tetragonal GaZrSe in No. 139 | DFT (r2SCAN) | V/N: 19.2 Å^3/atom
rhombohedral SrFe₃Cl₁₂ in No. 161 | r2SCAN+U+rVV10 | formation energy: -1.21 eV/atom
tetragonal YMnSiN in No. 129 | DFT (r2SCAN) | PDOS(EF) of yttrium 4d orbitals per eV per atom of Y: 0.27 | PDOS(EF) of manganese 3d orbitals per eV per atom of Mn: 0.95 | PDOS(EF) of silicon 3p orbitals per eV per atom of Si: 0.24 | PDOS(EF) of nitrogen 2p orbitals per eV per atom of N: 0.11
CaCuF4 in Cmc21 | r2SCAN shifted to the HSE06 gap | absorption threshold for vertical transitions at α = 1 μm⁻¹: 4.81 eV | computed absorption edge offset above Eg: 0.01 eV | absorption threshold for vertical transitions at α = 10 μm⁻¹: 4.84 eV | direct absorption coefficient at 589 nm: 0.00 per μm | ideal solar cell efficiency η (thickness L = 0.5 μm, direct absorption): 0.0 %
AgScP2Se6 in P-31c | r2SCAN+rVV10 | density-of-states mass of conduction electrons: 7.0 m_0 | Nc at 300 K: 4.7e+20 cm⁻³ | splitting between the lowest and second-lowest conduction bands: 0.00 eV | hole effective mass mp*: 1.7 m_0 | hole density-of-states effective mass: 5.1 m_0 | effective density of states for holes at T = 300 K: 2.9e+20 cm⁻³
tetragonal Ag₂MgBr₄ in No. 121 | r2SCAN + SOC | r2SCAN+SOC band gap: 2.61 eV
KPuO4 in C2/c | DFT (r2SCAN) | formation energy: -2.39 eV/atom
monoclinic K₂Ag₂ThTe₄ in No. 12 | r2SCAN+rVV10 | stiffness matrix element C11: 57.2 GPa | stiffness matrix element C12: 14.6 GPa | stiffness matrix element C13: 18.1 GPa | stiffness matrix element C22: 63.7 GPa | stiffness matrix element C23: 18.3 GPa | stiffness matrix element C33: 43.0 GPa
monoclinic Ba₂Zn₃Si₄ in No. 12 | DFT (r2SCAN) | resistivity × MFP, worst axis: 109 ×10⁻¹⁶ Ω m²
Ag5(BF4)F4 in I-4 | DFT (r2SCAN) | theoretical density: 5.68 g/cm³
rhombohedral Ti₃Nb₃Au₂ in No. 155 | DFT (r2SCAN) | bulk modulus: 175 GPa
orthorhombic Cu₃Ag₂Au₃ in No. 71 | DFT (r2SCAN) | optical absorption per unit volume of a small spherical particle in water between 400 and 700 nm: 31 μm²/μm³ | optical absorption per unit volume of a small spherical particle in water between 700 and 1350 nm: 1.2 μm²/μm³
tetragonal La₂Pt₆AlB in No. 107 | DFT (r2SCAN) | PDOS(EF) of lanthanum 5d orbitals per eV per atom of La: 0.21 | PDOS(EF) of lanthanum 4f orbitals per eV per atom of La: 0.023 | PDOS(EF) of platinum 5d orbitals per eV per atom of Pt: 0.059 | PDOS(EF) of aluminum 3p orbitals per eV per atom of Al: 0.087 | PDOS(EF) of boron 2p orbitals per eV per atom of B: 0.15
SrPt2Zn9 in I41/amd | DFT (r2SCAN) | resistivity × MFP, worst axis: 18.1 ×10⁻¹⁶ Ω m²
tetragonal Ba₄PbO₅ in No. 79 | DFT (r2SCAN) | formation energy: -2.46 eV/atom
tetragonal La₂Pt₃GaSn₄ in No. 115 | DFT (r2SCAN) | unscreened free-carrier plasma energy ħω_p: 4.21 eV | minimum unscreened plasma energy over polarizations: 2.52 eV | lowest bulk plasmon energy: 13.11 eV | quasi-static Q_LSPR (−ε1/ε2) at 633 nm: 0.04 | solar-weighted absorptance of an optically thick sample: 43 % | T_vis of a 10 nm film: 27 %